Calculated properties

Within HSE06+D3, hexagonal ThOI2 (P63/mmc) is found to have a formation energy per atom of -2.43 eV atom⁻¹. Measurements on ThOI2 (phase not stated) find a formation enthalpy of -2.47 eV/atom (298 K).
Within HSE06, trigonal Cu2NdBS4 (P3121) (remark: 4f levels left out) is found to have a calculated band gap E_g of 2.03 eV.
Within r2SCAN, the (130) surface plane of orthorhombic Fe4TmSi2 (Pnnm) is found to have a surface energy of 1.98 J m-2.
Within r2SCAN, cubic Al2RuMn (Fm-3m) (remark: the magnetic order is undecided) is found to have a site magnetic moment (max.) of 3.40 Bohr magnetons, a J_s of 0.72 T, an absolute DOS spin polarization at E_F of 18 % and an E(lowest non-FM order) − E(FM) of 3 meV per magnetic atom.
trigonal Ni2CoHf2MgSb3 (P3m1) was studied in r2SCAN, where its calculated smallest direct band-gap energy E_g,dir equals 0.76 eV.
Within r2SCAN+rVV10, Tl2CaTe2 (R-3m) (temperature: 300) is found to have a c-axis lattice thermal conductivity at 300 K from the Boltzmann transport equation with r2SCAN of 1.09 W m⁻¹ K⁻¹.
rhombohedral AlGaSe3 (R3m) was studied in r2SCAN+rVV10, where its D_calc equals 4.85 g/cc, its decomposition energy (negative if stable) equals 11 meV atom⁻¹ and its cohesive energy equals 3.81 eV atom⁻¹.
The (010) surface plane of m-Al13Co4 (C2/m) (spin-paired calculation) was studied in r2SCAN, where its workfunction equals 4.33 eV.
Within a fit to the RPA's screening (on r2SCAN's bands), BeAl2GeN4 (Pmn21) is found to have a range-separation parameter μ of 1.41 Å⁻¹.
rhombohedral Zr2MgB4C (R-3m) was studied in r2SCAN, where its r2SCAN electron-phonon resistivity at 300 K in the lowest-resistivity direction equals 17.40 micro-ohm cm, its ρ_max/ρ_min over crystal directions in r2SCAN equals 1.12, its ρ_ph(77 K) from Ziman's formula with r2SCAN equals 0.89 micro-ohm cm, its phonon-limited (1/ρ)(dρ/dT) at T = 300 K equals 0.525 % per K, its Drude momentum relaxation time at T = 300 K calculated with r²SCAN equals 19.5 fs and its plasma energy ħω_p (r2SCAN) equals 3.73 eV.
tetragonal Ni5SbAs (P4/mmm) was studied in r2SCAN, where its calculated band gap E_g equals 0.00 eV.
Within r2SCAN+rVV10, tetragonal SnIn2MgAs4 (I-42m) is found to have an incompressibility of 58 GPa.